PBE0-D3(BJ)//ωB97X-D3(BJ) run on gas-phase dissociative attachment (e + IrO2(OH)2 → OH + IrO2(OH)⁻) (remark: not checked against measurements) finished: thermochemical onset at 0 K = -0.53 eV
r2SCAN with half a core hole run on amorphous InGaZnO4 cooled from the melt at 3 K/ps, O atom (neighbours Ga at 1.87 Å (which has 4 O), In at 2.17 Å (5 O), In at 2.20 Å (5 O), Zn at 2.36 Å (4 O)), melt-quench model no. 3, without defects, 1 eV smearing, energy calibration from the experimental ZnO peak position (remark: not checked against measurements; a learned potential made the glass) finished: X-ray absorption cross-section σ at O K-edge peak 1 of 3 = 1.06 Mb, oxygen K-edge photoabsorption cross section at peak 2 of 3 = 1.00 Mb, photoabsorption cross-section σ at the 3rd of 3 O K-edge peaks = 0.46 Mb
r2SCAN+rVV10//rev-vdW-DF2 run on Mo((CH3)3CN)(NH2) adsorbed on Mo/N-terminated β-Mo2N(001) (remark: the same calculation in rev-vdW-DF2 missed its lab check; the program warned about an electronic state) finished: E_form using solid Mo and CH4, NH3 and H2 gases as references = 1.08 eV
ωB97M-V/C-PCM//B3LYP-D4 with no outer waters run on the aqueous equilibrium [TaO(OH)4(H2O)]⁻ + H2O2 ⇌ [Ta(O2)(OH)4(H2O)]⁻ + H2O, ligand, in any protonation state: peroxide (remark: not checked against measurements, and ωB97M-V/SMD's mean absolute error on binding constants is 8.1 log units) finished: logarithmic equilibrium constant log K at 25 °C = 5.9